DFT results

rVV10 run on Mg2VI6 (No. 12), 2D form, thickness of 2 layers finished: valence band maximum below the vacuum level = 4.90 eV
r2SCAN+D3(BJ) run on NaIBr2 (No. 194), (11-20) surface, 9.2 Å thin film finished: valence band maximum below the vacuum level = 6.11 eV
vdW-DF2 run on Ga2SeS (No. 44), 2D form, thickness of 2 layers finished: valence band maximum below the vacuum level = 5.88 eV
mTASK run on Mg3Zn3S5Se (Cm), (010) surface, 11.8 Å film finished: valence band maximum below the vacuum level = 6.35 eV
r2SCAN meta-GGA run on MgZn3Se3Te (No. 156), (11-20) surface, 6.2 Å thin film finished: valence band maximum below the vacuum level = 5.88 eV
r2SCAN+SOC run on rhombohedral BaBiO3, (10-10) surface, 7.1 Å thin film finished: valence band maximum below the vacuum level = 5.23 eV
DFT-LDA run on PdP2S6 (No. 5), 2D form, thickness of 3 layers finished: valence band maximum below the vacuum level = 6.11 eV
rVV10 run on RaGa2Br6 (No. 146), 2D form, thickness of 4 layers (remark: doubtful) finished: valence band maximum below the vacuum level = 6.84 eV
DFT-LDA run on CuGe3As4 (No. 31), (110) surface, 10.4 Å thin film finished: valence band maximum below the vacuum level = 4.67 eV
r2SCAN+D3(BJ) run on NaMg2InSe4 (No. 121), (100) surface, 6.2 Å thin film finished: valence band maximum below the vacuum level = 5.65 eV
optB88-vdW run on BaSrNCl (No. 160), (11-20) surface, 7.9 Å thin film finished: valence band maximum below the vacuum level = 2.67 eV
HSE06 hybrid DFT run on Hg5Se2Te3 (No. 119), (100) surface, 6.8 Å thin film finished: valence band maximum below the vacuum level = 5.41 eV
GAM run on Ga6Se5S, neutral missing selenium atom (site 4 of 5) in a sheet, calculated in a cell of 36 atoms (remark: doubtful) finished: valence band maximum below the vacuum level = 5.39 eV
DFT (PBEsol) run on Pb3CdS2Se2 (R-3m), (11-20) surface, 8.3 Å film finished: valence band maximum below the vacuum level = 4.87 eV
r2SCAN+D3(BJ)+SOC run on MgI2 (No. 156), 2D form, thickness of 4 layers finished: valence band maximum below the vacuum level = 6.36 eV
HLE17 run on MnIrCl6 (No. 5), 2D form, 1 layer thick finished: valence band maximum below the vacuum level = 8.52 eV
TASK run on SnZnSSe (No. 156), 2D form, thickness of 3 layers (remark: doubtful) finished: valence band maximum below the vacuum level = 4.95 eV
HSE06 hybrid DFT run on YZnSbO (No. 129), (100) surface, 4.0 Å thin film finished: valence band maximum below the vacuum level = 3.84 eV
HISS run on AlBP2 (No. 31), (100) surface, 5.2 Å thin film finished: valence band maximum below the vacuum level = 6.24 eV
HSE06+D3(BJ) run on NbSe2IBr (No. 2), 2D form, thickness of 4 layers finished: valence band maximum below the vacuum level = 5.68 eV
TM run on Rb4SeTe (R-3m), (11-20) surface, 11.6 Å film finished: valence band maximum below the vacuum level = 3.44 eV
rev-vdW-DF2 run on TaMoSe4 (No. 8), 2D form, 1 layer thick finished: valence band maximum below the vacuum level = 5.46 eV
optB88-vdW run on Hf3Ti2S5Se5 (No. 8), 2D form, thickness of 2 layers finished: valence band maximum below the vacuum level = 5.84 eV
HISS run on MgCdS2 (No. 160), (11-20) surface, 4.1 Å thin film finished: valence band maximum below the vacuum level = 7.30 eV
r2SCAN meta-GGA run on RbLiPbCl6 (No. 149), (11-20) surface, 9.9 Å thin film finished: valence band maximum below the vacuum level = 7.25 eV
DFT (PBEsol) run on CdO (No. 194), (11-20) surface, 9.6 Å thin film finished: valence band maximum below the vacuum level = 5.40 eV
HSEsol run on KRhSe2 (No. 164), (10-10) surface, 9.9 Å thin film finished: valence band maximum below the vacuum level = 4.66 eV
PBEsol+SOC run on Li4UO5 (No. 87), (110) surface, 4.7 Å thin film finished: valence band maximum below the vacuum level = 4.95 eV
HSE06 hybrid DFT run on YFeF6 (No. 12), (100) surface, 7.9 Å thin film finished: valence band maximum below the vacuum level = 10.43 eV
HSE12s run on Al3As2Sb (P63mc), (10-10) surface, 10.7 Å film finished: valence band maximum below the vacuum level = 5.18 eV
DFT (PBEsol) run on MgZn2F6 (No. 162), (10-10) surface, 13.3 Å thin film finished: valence band maximum below the vacuum level = 7.77 eV
HSE06@PBE run on stibnite Sb2S3 (No. 62), 2D form, 1 layer thick finished: valence band maximum below the vacuum level = 5.82 eV